According to r2SCAN, interstitial O at the As core of the Lomer edge dislocation in GaAs (space group F-43m) (Burgers vector 1/2⟨110⟩, line along ⟨110⟩, glide plane (001), core structure: 5/7 ring, one defect per 16.0 Å of line) (remark: not checked against measurements; includes the potential of a charged line, which depends on the cell; the crystal between the cell's cores is strongly sheared) has a transition level above the bulk valence band (0/-2, at the core) of 0.29 eV.
At the RPBE//rev-vdW-DF2 level, the reaction Hf(CH3)2Cp2* → Hf(CH3)2(Cp)* + (Cp)* on Si-terminated HfSi(210) (axes b < c < a) (remark: DFT didn't follow the whole path) shows an activation barrier from the adsorbed reactant of 1.63 eV and an energy of the transition state relative to the gas-phase reactant of 1.67 eV.
According to PBEsol, polar o-ZrO$_2$ with 6.25% of the cations replaced by Sn (Zr$_{30}$Sn$_2$O$_{64}$ SQS (one configuration), (001) film strained biaxially by -2%, collective polarization reversal, o-t-o path) (remark: the same calculation in r2SCAN+rVV10 missed its lab check; real films switch at far lower fields) has an intrinsic coercive field from the path's steepest slope (forward) of 10.7 MV/cm and an intrinsic coercive field from the path's steepest slope (backward) of 11.1 MV/cm.
At the r2SCAN+rVV10//rev-vdW-DF2 level, CH2OH adsorbed on Mo(110) precovered with 1.1 PhMe per nm² (cell cross-section 1.75 nm^2) (remark: the same calculation in rev-vdW-DF2 missed its lab check on clean surfaces; the clean surface's cell may differ in width) shows a change in adsorption energy from the clean surface (positive if weaker) of 0.25 eV.
According to rev-vdW-DF2, H-for-Ti substitution at one site 4.2 Å below the TiN(100) surface (H against the vacancy wall, formation of the vacancy counted) (remark: this method missed its lab check on pure metals; run without spin, though it may be magnetic) has a substitution energy (H taken from gaseous ½ H2, Ti returned to solid Ti) of 3.97 eV.
According to r2SCAN + harmonic transition-state theory, Br migration by the interstitial mechanism in TiAlN2 (space group I41/amd) (at rest Br takes a site of N and pushes that atom out, in the slowest direction, along [001]) (remark: not checked against measurements; the small cell strains the interstitial, raising its energy; the small cell strains the saddle, raising its energy; one saddle of the network is mostly a move of host atoms, with an assumed prefactor; a lower path may have been missed; most of the impurity would be trapped at vacancies, so a measured diffusivity would be lower) has a log10 of the diffusivity in m²/s (100 °C) of -69.3, a log10 of the diffusivity in m²/s (400 °C) of -41.3, a log10 of the diffusivity in m²/s (800 °C) of -28.4, an activation energy of diffusion (Arrhenius slope at 400 °C) of 4.64 eV and a log10 of the diffusion prefactor D0 in m²/s (400 °C) of -6.6.
At the r2SCAN+rVV10 level, a 3-atom Bi cluster on 4H-SiC(0001), with one H on each top Si atom (lowest flat-lying form) shows a shortest Bi-Bi distance within the cluster of 2.86 Å, a shortest distance to a surface H atom of 3.17 Å, a net Bader charge on the cluster of 0.07 e, a net Hirshfeld spin moment on the cluster of 1.0 μB and an adhesion energy against the free cluster frozen in this shape (positive if bound) of 0.42 eV.
At the r2SCAN-D4/SMD//B3LYP-D4 level, Ge–Ge bond scission by OH⁻ in water for the germanium model cluster Ge(OH)F$_2$–GeH$_3$ (explicit solvation by 3 further H2O, 1 mol dm⁻³ etchant, by an associative mechanism) (remark: this method missed its lab check; ωB97M-V's barriers for Ge and SiGe are far above those from measured etch rates) shows a Gibbs energy barrier at 25 °C (largest rise from the reactants or any minimum reached first) of 121.9 kJ/mol and a log10 of the Eyring rate per bond in s⁻¹ (25 °C, 1 mol/L of etchant) of -8.6.
According to rev-vdW-DF2, an ordered monolayer of the carboxylic acid C19H38O2 (R-COOH → RCOO* + ½ H2, R = octadecyl) on clean Cu(110) single-crystal surface (grafting density 5.58 molecules/nm², 1 per simulation cell) (remark: this kind of calculation missed its lab check) has a monolayer thickness (from the uncoated surface's top atom to the molecules', not counting H) of 24.1 Å.
At the r2SCAN+rVV10 level, the band of the rock of CH3 bonded to Si (mixed with the antisymmetric Si-C stretch of CH3 bonded to Si; the 3rd highest in wavenumber of 3 such; 2 modes per cell) at the reacting site after the step SiMe3(NMe2) → SiMe3* + NMe2* on clean germanium (100) surface with p(2×2) dimer buckling (supercell cross-section 1.3 nm²) (remark: the product may have lower forms) shows a harmonic wavenumber (intensity-weighted mean) of 688 cm-1 and a harmonic wavenumber with D in place of H of 527 cm-1.
According to PBEsol, diffusion of the pair of substitutional Cl and a vacancy on Ni sites along the Σ5 (210)[001] symmetric tilt grain boundary in CsCl-type NiAl (remark: not checked against measurements) has a segregation energy from the same defect in bulk NiAl (negative if bound) of -1.65 eV.
According to HSE06, La on Hf's site next to La on Zr's site in HfZrO4 (space group Pc) (polar orthorhombic phase, Hf and Zr in alternate (001) planes, charge -1, spin 1/2, about C1 symmetry, nucleus: Zr with 7 O at 2.03 to 2.26 Å, 2.26 Å from the atom with the most spin) (remark: this charge is never the stable one; the defect's images may have set the spin's place) has a quadrupole coupling eQVzz/h of ⁹¹Zr of -34.7 MHz, a field-gradient asymmetry η of 0.38, a net spin on the atom (in its Voronoi cell) of -0.004 electrons, a net s spin on the atom (in its PAW sphere) of -0.001 electrons and a net d spin on the atom (in its PAW sphere) of -0.004 electrons.
According to DD-RSH-CAM, interstitial Pt in cubic La2O3 (space group Ia-3) (remark: the guest may have taken a host atom's site) has a distance from the Pt atom to its nearest neighbour, La (charge -2) of 2.68 Å.
According to HSE06, interstitial N near the interface of amorphous Al2O3 on amorphous InGaZnO4 (1.1 Å into the amorphous InGaZnO4 from interface 1, bonded to 1 Ga + 2 O at charge +3, bonded to 1 Al + 1 Ga + 1 O + 1 Zn at charge -1) (remark: one site in one model; this method missed its lab check) has an isotropic N-14 hyperfine coupling of the atom with the most spin (charge state +2) of 15.5 MHz.
According to HSE06, the point defect $\mathrm{Fe_{Si}}$ in silicon carbodiimide nitride (Si$_2$CN$_4$) (space group Aea2, no. 41) (remark: this method missed its lab check on levels) has an emission width at 300 K (hole capture at charge -2) of 0.67 eV.
At the LDA level, cubic zinc-blende GaN with 4.17% of the cations substituted by Be and 4.17% by Hf (zero external stress, random alloy modelled by one Ga$_{44}$Be$_2$Hf$_2$N$_{48}$ SQS) (remark: not checked against measurements) shows an energy relative to the wurtzite phase of 21.6 meV per formula unit.